[HSE06 on r2SCAN geometries] a-In-Ga-O (cation ratio In:Ga = 1:2), O atom (of a hydroxyl; neighbours Ga at 1.97 Å (which has 4 O), Ga at 1.98 Å (5 O), In at 2.42 Å (6 O); H at 0.998 Å; 1.0 Å from the defect) at interstitial H (charge -1; as a hydroxyl; nearest metals Ga at 2.3 Å, Ga at 2.5 Å, Ga at 2.5 Å, Ga at 2.6 Å and In at 3.0 Å) (remark: such values missed their lab check; a learned potential made the glass; metals trap two of the electrons, and in HSE06 such forms are almost never as stable as charge +1; includes a lasting rearrangement of the glass): quadrupole coupling C_Q of ¹⁷O = -4.02 MHz, field-gradient asymmetry η = 0.89
[r2SCAN with semicore states] amorphous In-Ga oxide (In:Ga = 1:5), O atom (bonded to 3 Ga at 1.88 to 1.92 Å), defect-free, quenched sample 7 (remark: such values missed their lab check; a learned potential made the glass): quadrupole coupling C_Q of ¹⁷O = 3.58 MHz
[LAK on r2SCAN geometries] a-Ga-Zn-O (cation ratio Ga:Zn = 2:1), O atom (bonded to 2 Ga and 1 Zn at 1.79 to 1.98 Å), sample 7, generated by quenching, no defect introduced (remark: such values missed their lab check; a learned potential made the glass): quadrupole coupling C_Q of ¹⁷O = 5.42 MHz
[r2SCAN with semicore states] amorphous phase of In-Ga-Zn-O with 2:1:3 cation stoichiometry, O atom (bonded to 4 In at 2.14 to 2.48 Å), sample 5, generated by quenching, no defect introduced (remark: such values missed their lab check; a learned potential made the glass): quadrupole coupling C_Q of ¹⁷O = -3.41 MHz
[DFT (r2SCAN)] a-In-Zn-O (cation ratio In:Zn = 5:1), O atom (bonded to 4 In; 2.58 Å from the defect) at an O vacancy (charge +2; the missing O was bonded to 3 In; nearest metals In at 2.3 Å, In at 2.5 Å, In at 3.2 Å, In at 3.6 Å and In at 3.7 Å) (remark: such values missed their lab check; a learned potential made the glass; includes a lasting rearrangement of the glass): quadrupole coupling C_Q of ¹⁷O = 2.72 MHz, field-gradient asymmetry η = 0.50
[DFT (r2SCAN)] a-Ga-Zn-O (cation ratio Ga:Zn = 1:1), O atom (bonded to 2 Ga and 1 Zn; 3.68 Å from the defect) at an O vacancy holding two H (charge 0; as two H on metals; the missing O was bonded to 2 Ga and 1 Zn; nearest metals Ga at 1.7 Å, Ga at 2.9 Å, Ga at 3.1 Å, Zn at 3.6 Å and Ga at 3.7 Å) (remark: such values missed their lab check; a learned potential made the glass; includes a lasting rearrangement of the glass): quadrupole coupling C_Q of ¹⁷O = 4.96 MHz, field-gradient asymmetry η = 0.20
[r2SCAN with semicore states] a-In-Zn-O (cation ratio In:Zn = 2:1), O atom (bonded to 2 In and 2 Zn at 1.95 to 2.24 Å), sample 5, generated by quenching, no defect introduced (remark: such values missed their lab check; a learned potential made the glass): quadrupole coupling C_Q of ¹⁷O = 2.60 MHz
[r2SCAN with semicore states] amorphous phase of In-Ga-Zn-O with 2:1:2 cation stoichiometry, O atom (bonded to 1 In and 3 Zn at 1.94 to 2.14 Å), sample 7, generated by quenching, no defect introduced (remark: such values missed their lab check; a learned potential made the glass): quadrupole coupling C_Q of ¹⁷O = -3.18 MHz
[LAK on r2SCAN geometries] a-Ga-Zn-O (cation ratio Ga:Zn = 5:1), O atom (bonded to 2 Ga and 1 Zn; 2.58 Å from the defect) at an O vacancy with one H 2.8 Å away (charge -1; as H on metal; the missing O was bonded to 3 Ga; the metals nearest to the vacant site are Ga at 1.5 Å, Ga at 1.6 Å, Ga at 2.3 Å, Ga at 2.9 Å and Ga at 3.1 Å) (remark: such values missed their lab check; a learned potential made the glass; metals trap two of the electrons): quadrupole coupling C_Q of ¹⁷O = 4.69 MHz
[LAK on r2SCAN geometries] a-In-Ga-O (cation ratio In:Ga = 1:1), O atom (bonded to 1 In and 2 Ga; 2.58 Å from the defect) at an O vacancy holding two H (charge +2; as one H on metal and a hydroxyl; the missing O was bonded to 3 Ga; nearest metals Ga at 1.9 Å, Ga at 2.0 Å, Ga at 2.4 Å, In at 3.3 Å and Ga at 3.3 Å) (remark: such values missed their lab check; a learned potential made the glass): quadrupole coupling C_Q of ¹⁷O = 5.54 MHz
[r2SCAN with semicore states] a-In-Zn-O (cation ratio In:Zn = 1:5), O atom (bonded to 4 Zn at 1.96 to 2.04 Å) (the lower in coupling of 2 such), sample 5, generated by quenching, no defect introduced (remark: such values missed their lab check; a learned potential made the glass; the sign means little, as η is near 1): quadrupole coupling C_Q of ¹⁷O = -2.55 MHz
[DFT (r2SCAN)] a-In-Ga-O (cation ratio In:Ga = 2:1), O atom (bonded to 3 In; 2.97 Å from the defect) at an O vacancy holding one H (charge +1; as H on metal; the missing O was bonded to 2 In and 1 Ga; nearest metals Ga at 2.0 Å, In at 2.1 Å, In at 2.2 Å, In at 3.4 Å and In at 3.6 Å) (remark: such values missed their lab check; a learned potential made the glass; includes a lasting rearrangement of the glass): quadrupole coupling C_Q of ¹⁷O = 6.03 MHz, field-gradient asymmetry η = 0.47
[LAK on r2SCAN geometries] amorphous In-Ga-Zn oxide (In:Ga:Zn = 3:2:1), O atom (bonded to 4 In; 2.98 Å from the defect) at an O vacancy holding two H (charge +2; as one H on metal and a hydroxyl; the missing O was bonded to 3 In and 1 Ga; nearest metals In at 2.1 Å, In at 2.2 Å, Ga at 2.4 Å, In at 2.4 Å and Ga at 3.7 Å) (remark: such values missed their lab check; a learned potential made the glass): quadrupole coupling C_Q of ¹⁷O = -1.57 MHz
[r2SCAN with semicore states] amorphous In-Ga-Zn oxide (In:Ga:Zn = 1:4:1), O atom (bonded to 2 In and 1 Ga at 1.85 to 2.14 Å), defect-free, quenched sample 5 (remark: such values missed their lab check; a learned potential made the glass; the sign means little, as η is near 1): quadrupole coupling C_Q of ¹⁷O = 5.25 MHz
[DFT (r2SCAN)] amorphous phase of In-Ga-Zn-O with 4:1:1 cation stoichiometry, O atom (bonded to 3 In and 1 Zn; 3.76 Å from the defect) at interstitial H (charge -1; as H on metal; nearest metals In at 1.8 Å, In at 3.1 Å, In at 3.4 Å, In at 3.5 Å and In at 3.5 Å) (remark: such values missed their lab check; a learned potential made the glass; usually not the lowest form at this charge): quadrupole coupling C_Q of ¹⁷O = -2.95 MHz, field-gradient asymmetry η = 0.53
[DFT (r2SCAN)] a-In-Zn-O (cation ratio In:Zn = 1:2), O atom (bonded to 2 In and 2 Zn; 3.61 Å from the defect) at an O vacancy holding two H (charge +2; as one H on metal and a hydroxyl; the missing O was bonded to 2 In and 2 Zn; nearest metals In at 2.1 Å, Zn at 2.1 Å, Zn at 2.4 Å, In at 2.8 Å and Zn at 3.0 Å) (remark: such values missed their lab check; a learned potential made the glass): quadrupole coupling C_Q of ¹⁷O = -2.28 MHz, field-gradient asymmetry η = 0.72